Computed values

interstitial-mechanism diffusion of N along the Σ3 (112)/[1-10] symmetric tilt grain boundary of IrAl (CsCl type) by r2SCAN meta-GGA (remark: not checked against measurements) → energy change on moving the defect from bulk IrAl to the boundary (negative if energetically favourable) -1.94 eV